Calculated properties

According to HSE06 without dispersion (on r2SCAN+D4's structures), CdI2-type hafnium disulfide (scheme: MBD-FI, parts: layers) has an E_exf (HSE06, no dispersion) of -1.3 meV Å⁻². According to HSE06 without dispersion (on r2SCAN+rVV10's structures), 1T-TiSe2 [P-3m1] (scheme: MBD-FI, parts: layers) has an E_exf (HSE06, no dispersion) of -1.2 meV Å⁻². According to HSE06 without dispersion (on r2SCAN+rVV10's structures), PbO-type iron selenide (scheme: MBD-FI, parts: layers) has an E_exf (HSE06, no dispersion) of -4.1 meV Å⁻². At the the tool for HSE06 with many-body dispersion level, HfGeTe4 [Cmc2_1, No. 36] (scheme: MBD-FI, parts: layers) shows an E_exf (HSE06, no dispersion) of 0.0 meV Å⁻². According to HSE06 without dispersion (on r2SCAN+rVV10's structures), magnesium iodate [P3, No. 143] (scheme: MBD-FI, parts: layers) has an E_exf (HSE06, no dispersion) of 35.7 meV Å⁻². According to HSE06 without dispersion (on r2SCAN+D4's structures), α-antimony telluride (scheme: MBD-FI, parts: layers) has an E_exf (HSE06, no dispersion) of 1.7 meV Å⁻². According to HSE06 without dispersion (on r2SCAN's structures), MgRh2Te4 [C2/m, No. 12] (scheme: MBD-FI, parts: layers) has an E_exf (HSE06, no dispersion) of 4.9 meV Å⁻². According to HSE06 without dispersion (on r2SCAN+D4's structures), aluminum arsenite [R-3, No. 148] (scheme: MBD-FI, parts: layers) has an E_exf (HSE06, no dispersion) of -3.0 meV Å⁻².